Computed values

Formula; Space group; System; Method; Remark; Equilibrium activation energy Q for diffusion via Hf vacancies in the Hf-rich limit, measured from its lowest-energy site [eV]; Activation energy for N-vacancy-mediated diffusion at equilibrium under Hf-rich conditions, referenced to the most stable site [eV]; Activation energy for Hf-vacancy-mediated diffusion at equilibrium under N-rich conditions, referenced to the most stable site [eV]; Equilibrium activation energy Q for diffusion via N vacancies in the N-rich limit, measured from its lowest-energy site [eV]
hafnium nitride (HfN); Fm3̄m, no. 225; Zn dissolved, rich conditions defined by equilibrium with the elemental solids or by vacancy formation energies falling to zero, other intermetallic or compound phases disregarded; r2SCAN; this method missed its lab check; 4.64; 4.03; 3.76; 6.69